compound & space group & case & functional & remark & result \\
\hline
tetragonal Ru$_4$Co$_4$Au & I4/mmm, #139 & - & MACE-MPA-0 (machine-learned potential) & - & c$_{44}$ 137.7 GPa; ω$_{max}$(Γ) of the simulation cell 219.6 cm^-1; mixing enthalpy with respect to I4/mmm Ru$_4$Au$_5$ and I4/mmm Ru$_4$Co$_5$ 27.94 meV/atom; VRH Poisson's ratio 0.276; longitudinal sound velocity v$_l$ (polycrystalline) 5.590 km s⁻¹; S-wave velocity of the polycrystalline material 3.112 km s⁻¹ \\
monoclinic Ba$_2$CaIn$_2$Sb$_4$ & C2/m, #12 & (010) face, slab thickness = 10.2 Å & DFT-PBEsol & - & specific surface energy 0.60 J/m² \\
CuSn2 & Fm-3m & (111) surface, 14.8 Å film & r²SCAN+SOC & - & WF 4.27 eV \\
tetragonal TiNbGa$_6$ & P4/mmm, #123 & Pb dopant on a Ga site (PbGa) (next to 8 Ga and 4 Nb), 1 out of 24 & PET-MAD-S 1.6 (machine-learned potential) & - & ΔE$_{sub}$ 2.08 eV \\
delta-AuSn & - & W dopant on an Au site (WAu), 1 out of 16 & PET-OMat-S (machine-learned potential) & - & ΔE$_{sub}$ 2.48 eV \\
rhombohedral BaPdNiZn & R3m, #160 & - & DFT-PBEsol & - & formation energy from the elements -0.32 eV per atom \\
tetragonal HfTaSi & I4/mmm, #139 & (001) face, slab thickness = 7.2 Å & TASK & - & WF 2.67 eV \\
rhombohedral InBiTe$_2$ & R3m, #160 & (11$\bar{2}$0) face, slab thickness = 11.0 Å & hybrid DFT (HSE06) & - & valence band maximum below the vacuum level 4.57 eV \\
monoclinic CaV$_2$O$_5$ & P2$_1$/m, #11 & Se dopant on an O site (Se$_{O}$) (next to 3 V), 1 out of 20 & DFT-PBEsol & doubtful: it relaxed to a cell whose proportions differ from the given one's by over 8% & cell spin magnetic moment 0.000 μB; highest spin moment of any atom 0.711 μB \\
Hf$_3$RhCo$_2$Al$_3$ & - & (10$\bar{1}$0) surface slab, about 12 Å thick, orientation given in the ordered crystal's axes, with niobium in place of the outermost hafnium & DFT-PBEsol & - & density of states within about 0.2 eV of the Fermi energy 0.848 states/eV per atom \\
TiMoCu & P4/nmm & - & MACE-MPA-0 (machine-learned potential) & - & arithmetic mean of the Voigt and Reuss shear moduli 66.27 GPa; VRH-averaged elastic modulus E 176.1 GPa; c$_{11}$ 283.1 GPa; c$_{12}$ 111.2 GPa; c$_{13}$ 108.6 GPa; c$_{33}$ 320.2 GPa \\
Hf3Si & Pm-3m & - & r²SCAN+SOC & - & density of states within about 0.2 eV of the Fermi energy 0.732 states/eV per atom; Fermi velocity averaged over the Fermi surface 3.839 10⁵ m/s \\